DFT results

According to LDA, a neutral Sᵢ center in Zr₃NbS₈ in R3̄m (vs. pure elements, 24 atoms/cell) (remark: doubtful: it includes the strain energy of another functional's geometry) has a formation enthalpy of 0.14 eV.
At the LDA level, a neutral V_Cu center in YCuSi in P4/nmm (vs. pure elements, 24 atoms/cell) (remark: doubtful: it includes the strain energy of another functional's geometry) shows a formation enthalpy of 1.24 eV.
At the r²SCAN level, RbVN₂ in I4̄2d shows an effective mass of electrons of 0.37 mₑ.
At the PBEsol level, Rb3KZnP2 in R3m shows a G_Hill of 7.88 GPa, a VRH-averaged elastic modulus E of 20.42 GPa, a max. Γ phonon freq. (computed cell) of 408.7 cm-1, a mixing enthalpy with respect to R3̄m K₄ZnP₂ and R3̄m Rb₄ZnP₂ of 5.361 meV per atom, a ν_VRH of 0.295 and a longitudinal wave velocity of the polycrystalline aggregate of 3.129 km/s.
According to HSEsol, InSbSSe2 in P3m1 has a calculated VBM–CBM gap of 0.78 eV.
According to MS-PBEl, Zr₂RuPtGe₂ in Pmc2₁ (remark: doubtful: it includes the strain energy of another functional's geometry) has a mixing enthalpy with respect to Pnma ZrRuGe and Pnma ZrPtGe of 1.939 meV per atom.
At the LDA level, a S_O center (6-fold site) in Ca₂Ga₂O₅ in Ima2 (1-in-20 replacement) (remark: doubtful: it includes the strain energy of another functional's geometry) shows a substitutional energy of 4.44 eV.
According to PBEsol, a Nb_Ta center (site 1 of 2) in Ta₂MoSi₂C₅ in P3m1 (with 12.5% niobium) has a DOS near E_F (about ±0.4 eV) of 0.436 states/eV per atom.
At the HSE06 level, a neutral Pt_Al center in PtPd₂Al in Fmmm (32 atoms per supercell) shows a DOS near E_F (about ±0.4 eV) of 0.496 states/eV per atom.
According to AM05, a neutral Sb-on-Ca antisite in Ca2Pd3Sb2 in C2/m (28-atom cell, from the pure elements) (remark: doubtful: it includes the strain energy of another functional's geometry) has a formation enthalpy of 1.73 eV.
At the r²SCAN level, Y₆Al₂O(111) in Fm3̄m (10.9 Å thick) shows a surface formation energy of 1.14 J m-2.
At the rev-vdW-DF2 level, a neutral V_Pd center (site 3 of 3) in La₂Pd₄GeAs₃ in P4̄m2 (30 atoms per supercell) shows a DOS near E_F (about ±0.4 eV) of 0.452 states/eV per atom.
According to r2SCAN+rVV10, TiNi₂Si₃(101) in I4/mmm (7.3 Å thick) has a DOS near E_F (about ±0.2 eV) of 0.454 states/eV per atom.
According to LDA, BaMn2As2O in P4/mmm has a DOS near E_F (about ±0.4 eV) of 0.661 states/eV per atom and a maximum spin magnetic moment on a single atom of 3.006 μB.
According to PBEsol, K₂PbSnGeSe₄ in Cm has an enthalpy of formation of -0.67 eV atom⁻¹.
At the r²SCAN level, a Sn_In center (site 3 of 3) in In₃AlP₂Sb₂ in Pm (1-in-12 replacement) shows a substitutional energy of 1.26 eV.
At the HSE06 level, La₂RuN₃ in Immm shows a DOS near E_F (about ±0.4 eV) of 0.408 states/eV per atom.
At the HSEsol+SOC level, an ultrathin sheet of Y₂CBr₂ in R3̄m (thickness 1 layer) shows a calculated VBM–CBM gap of 1.53 eV.
At the r²SCAN level, the (010) surface of PdNiTe in Pnma (9.4 Å film) shows a DOS near E_F (about ±0.2 eV) of 0.590 states/eV per atom.
At the HSE06 level, ScBiO₃(001) in P2₁/c (11.3 Å thick) shows a calculated direct band gap of 4.208 eV.
At the r2SCAN+SOC level, a neutral V_Si center (4-fold site) in NpIr₂Si₂ in Cmme (30 atoms per supercell) (remark: not the ground state) shows a DOS near E_F (about ±0.4 eV) of 0.646 states/eV per atom, a total magnetic moment per cell of 20.52 μB, a maximum spin magnetic moment on a single atom of 3.411 μB and a highest atom-resolved orbital moment m_L in absolute value of 1.561 μB.
At the SevenNet-l3i5 (machine-learned potential) level, the (010) surface of RbSbF3Br in P-1 (13.6 Å film) shows a surface formation energy of 0.11 J m-2.
According to LDA, Hf₂PtNiSi₂(112̄0) in R3m (10.4 Å thick) has a valence band maximum below the vacuum level of 4.32 eV.
At the r²SCAN level, a Zn_In center (8-fold site) in La₉Ru₄In₅ in I4/mmm (1-in-10 replacement) shows a substitutional energy of 0.94 eV.